We ran DFT-r2SCAN on the (100) orthorhombic ordered In₀.₈Ga₀.₂As surface (space group Imm2) (8.6 Å film) and found that its surface energy is 0.58 J m-2.